{"compound": "WTiO4", "space_group": "P2_12_12, #18", "system": "(100) slab, 4.6 Å thick", "method": "DFT-LDA", "remark": "doubtful: it includes the strain energy of another functional's geometry", "surface energy σ [J m-2]": 1.6}
{"compound": "TaMn2Co3", "space_group": "Cmmm, #65", "system": "(010) slab, 12.3 Å thick", "method": "MACE-MPA-0 (machine-learned potential)", "surface energy σ [J m-2]": 2.1}
{"compound": "Hf2RuSi2", "space_group": "C2/m, #12", "system": "(010) slab, 4.0 Å thick", "method": "HISS", "remark": "doubtful: it includes the strain energy of another functional's geometry", "surface energy σ [J m-2]": 2.7}
{"compound": "YbAu2", "space_group": "I4/mmm, #139", "system": "(110) slab, 10.3 Å thick", "method": "r2SCAN+D4", "remark": "doubtful: it includes the strain energy of another functional's geometry", "surface energy σ [J m-2]": 0.9}
{"compound": "CaYS2", "space_group": "P4/mmm", "system": "(110) surface, 11.0 Å film", "method": "HSE06 hybrid DFT", "remark": "doubtful: it includes the strain energy of another functional's geometry", "surface energy σ [J m-2]": 0.6}
{"compound": "CrIrNi", "space_group": "P21/m", "system": "(010) surface, 6.2 Å film", "method": "r2SCAN meta-GGA", "surface energy σ [J m-2]": 2.6}
{"compound": "SrCuBi", "space_group": "P6_3/mmc, #194", "system": "(11-20) slab, 9.2 Å thick", "method": "MACE-MPA-0 (machine-learned potential)", "surface energy σ [J m-2]": 0.7}
{"compound": "Nb5Mo3", "space_group": "P4/mmm, #123", "system": "(110) slab, 11.3 Å thick", "method": "r2SCAN+D3(BJ)-ATM", "remark": "doubtful: it includes the strain energy of another functional's geometry", "surface energy σ [J m-2]": 2.9}